- zinc-blende boron nitride, P interstitial (P$_{i}$), charge +1, no free-carrier scattering, 1e20 defects/cm³, 300 K, relaxation-time approximation: HSE06 (partly with r2SCAN force constants) + T-matrix and Boltzmann transport (remark: the same calculation in r2SCAN missed its lab check on dopants that give free carriers; the defect's scattering is probably a little low) frequency below which phonons contribute 50% of κ$_{L}$ 8.4 THz, phonon mean-free-path threshold below which 50% of heat conduction occurs 110 nm
- amorphous WO3 with 4.1 OH per nm² (a model of tungsten's native oxide), 3-hexyne adsorbed, 1.46 nm² cell: r2SCAN+rVV10 (remark: one patch of a glass that a learned potential made) supercell dipole moment change due to adsorption, positive when the positive end points to the vacuum 0.38 e Å, ZPE correction to the adsorption energy 0.04 eV, entropy of adsorption in the harmonic approximation at 250 °C and 1 bar -167 J/(mol K)
- gas-phase reaction C2H4 → C2H2 + H2: ωB97M(2)//PBE0-D3(BJ) (remark: not checked against measurements) 298 K enthalpy of reaction 180.5 kJ/mol
- asymmetric Σ3 [1$\bar{1}$0] tilt grain boundary with (441)/(225) boundary planes in fcc Al: LAK + Landauer transport (remark: the same calculation in r2SCAN missed its lab check) area-specific resistance 0.245 fΩ m², ⟨R⟩ for electrons impinging from the (441) grain 23.6 %, ⟨R⟩ for electrons impinging from the (225) grain 26.7 %, area-normalized Landauer conductance 1.027 ×10¹⁵ S/m²
- CH$_{3}$NH* dissociation to CH$_{3}$* and NH* on the silicon-terminated hexagonal MoSi$_{2}$(10$\bar{1}$1) surface: rev-vdW-DF2 transition-state C–N bond length for the bond being broken 2.25 Å, ν$_{imag}$ of the transition state (magnitude, slab frozen) 494 cm-1, Bader charge on the adsorbate in the transition state (net) -1.00 e, ΔZPE‡ (forward) -0.16 eV
- amorphous In-Ga-Zn oxide (In:Ga:Zn = 2:1:1), O atom (bonded to 2 In and 2 Zn at 1.94 to 2.10 Å), defect-free, quenched sample 4: r2SCAN meta-GGA (remark: such values missed their lab check; a learned potential made the glass) oxygen-17 quadrupolar coupling C_Q 1.67 MHz, electric field gradient asymmetry parameter 0.69
- bare (110)-oriented tungsten surface, C atom (bonded to H, 2 C and Ru, and to W of the surface) of intact adsorbed RuCp2, coverage 0.88 per nm²: PBEsol ΔSCF on r2SCAN+rVV10 geometries (remark: not checked against measurements; partly dissociated, with a bond stretched by over 18%) C 1s core-level shift relative to C bonded to H, 2 C and Ru in gas-phase RuCp2 (adsorbate-free surface's work function added) -0.56 eV
- rutile titania (space group P4$_{2}$/mnm), Ag-on-Ti substitution (Ag$_{Ti}$): DD-RSH-CAM emission linewidth at room temperature for hole capture by the -3 charge state 0.67 eV
- 6-atom copper cluster adsorbed on the (2×1)-reconstructed Si(100) surface passivated by one NH$_{2}$ and one H per dimer, with all NH$_{2}$ aligned on one side of the row, unreacted with the surface: DFT (PBEsol) (remark: the same calculation in r2SCAN+rVV10 missed its lab check; an atom lies within the surface; a larger cell may hold a lower, longer shape; rests on an intact structure that is metastable against reacting with the surface; the flat form isn't level) energy of the heaped or upright form less the flat-lying form -0.26 eV
- (110) ZnF$_{2}$ surface, reaction Zn(acac)* + F* + Hacac(g) → Zn(acac)2* + HF(g) at a top Zn atom (originally bonded to 5 F), 1.65 nm² cell: HSE06-D3(BJ)//r2SCAN+rVV10 (remark: not checked against measurements; a state may be metastable; crowded by its periodic images) ΔE$_{rxn}$ for the ligand-uptake step 0.58 eV
- In-Ga-Zn oxide (amorphous, 1:3:6 metal atomic ratio), Zn atom (bonded to 4 O at 1.85 to 2.25 Å), defect-free, quenched sample 3: LAK on r2SCAN geometries (remark: such values missed their lab check; a learned potential made the glass; the sign means little, as η is near 1) C_Q(⁶⁷Zn) -36.9 MHz
- amorphous InGaZnO4 (cooled at 3 K/ps), O atom (bonded to 3 In and 1 Zn; 2.59 Å from the defect) at an O vacancy holding two H (charge +2; as one H on metal and a hydroxyl; the missing O was bonded to 2 In and 1 Zn; nearest metals In at 2.1 Å, Zn at 2.1 Å, In at 2.2 Å, Ga at 2.9 Å and Zn at 3.4 Å): HSE06 on r2SCAN geometries (remark: such values missed their lab check; a learned potential made the glass) oxygen-17 quadrupolar coupling C_Q -2.68 MHz
- otherwise H-covered Ge(001)-2×1, reaction SiH2Cl* + H* → SiH2* + HCl(g) (elimination from an adsorbed fragment; the group's Cl leaves with the other site's H) at neighbouring atoms of two dimers in one row (Ge-SiH2Cl and Ge-H), 2.56 nm² cell: r2SCAN+rVV10 zero-point contribution to the forward activation energy, from the start of the path -0.08 eV
- [RuF6(H2O)] (solvent: water), pentagonal bipyramidal, triplet: B3LYP-D4/C-PCM with no outer waters r(O–H) for the most positive H 0.982 Å, zero-point energy correction 104.2 kJ/mol, ruthenium coordination number (CN) 7
- the reaction Ru(cymene)(chd)* + O* → Ru(chd)* + cyclo[C(CH(CH3)2)CHCHC(CH3)(O)CHCH]* on Ru(10-15), chd: 1,3-cyclohexadiene, cymene: p-cymene: rev-vdW-DF2 (remark: the barrier may be far too high, as the path may not begin at the reactant's lowest pose) transition-state Ru–C bond length for the bond being broken 3.76 Å, r(C···O) of the newly forming bond in the transition structure 1.91 Å, ν$_{imag}$ of the transition state (magnitude, slab frozen) 321 cm-1, Bader charge on the adsorbate in the transition state (net) -1.44 e, ΔZPE‡ (forward) -0.07 eV
- amorphous In-Ga oxide (In:Ga = 1:2), O atom (bonded to 1 In and 2 Ga; 3.44 Å from the defect) at interstitial H (charge -1; as a hydroxyl; nearest metals Ga at 2.4 Å, In at 2.5 Å, In at 2.8 Å, Ga at 2.9 Å and Ga at 3.0 Å): r2SCAN meta-GGA (remark: such values missed their lab check; a learned potential made the glass; it may ionize in a larger cell; metals trap two of the electrons, and in HSE06 such forms are almost never as stable as charge +1) oxygen-17 quadrupolar coupling C_Q 4.95 MHz, electric field gradient asymmetry parameter 0.10